We ran r²SCAN+rVV10 on Be2GeSiAs4 in Pc and found that its average volume per atom is 19.2 A^3/atom.
We ran r²SCAN+rVV10 on Na2Si7As6 in C2/m and found that its crystal density is 3.36 g/cm³, its formation energy ΔE_cp relative to the most competing phases is 20 meV atom⁻¹ and its atomization energy per atom is 3.85 eV atom⁻¹.
When Hf₇OSn(0001) in #156 is calculated with r2SCAN, the surface energy per unit area is 1.40 J/m^2.
We ran r2SCAN on CuGeNd in #109 (remark: 4f levels left out) and found that its calculated VBM–CBM gap is 0.00 eV.
When PdTi8As4Te8 in P3m1 is calculated with r2SCAN, the crystal density is 6.08 g/cm³, the formation energy ΔE_cp relative to the most competing phases is 21 meV atom⁻¹, the atomization energy per atom is 4.27 eV atom⁻¹ and the total density of states (TDOS) at E_F is 0.40 per eV per atom.
When 1T-HfTe₂(0001) in #164 is calculated with r²SCAN+rVV10, the surface energy per unit area is 0.17 J/m^2.
We ran r²SCAN+rVV10 on BiNaNb₄W₂ in #129 and found that its total magnetic moment per atom is 0.00 μB/atom.
When the (10-14) surface of VB2 in R-3m is calculated with r2SCAN, the surface energy per unit area is 2.84 J/m^2.
When Zr2GaSb3 in P-4m2 is calculated with r2SCAN, the average volume per atom is 22.6 A^3/atom.
When CuF2 (P21/c) is measured, the density is 4.85 g/cm³. We ran HSE06+D3 on CuF₂ in #36 and found that its calculated direct band gap is 4.93 eV, its crystal density is 4.57 g/cm³ and its formation energy ΔE_cp relative to the most competing phases is 88 meV atom⁻¹.
When La4RhTe3 in P2/c is calculated with r²SCAN+rVV10, the calculated VBM–CBM gap is 0.00 eV.
When SbSn₂TeZr₂ in #129 is calculated with r²SCAN+rVV10, the enthalpy of formation is -0.71 eV atom⁻¹.
When Ca₂Ge₃Y₃ in #193 is calculated with PBEsol, the enthalpy of formation is -0.77 eV atom⁻¹.
When Cu₃Mg in #160 is calculated with r2SCAN, the total magnetic moment per atom is 0.00 μB/atom.
We ran r2SCAN on ThTi2O6 in P-31m and found that its B_0 is 188 GPa.
When the (001) surface of KIr4Al3Sn in P4/nmm is calculated with r²SCAN+rVV10, the surface energy per unit area is 0.19 J/m^2.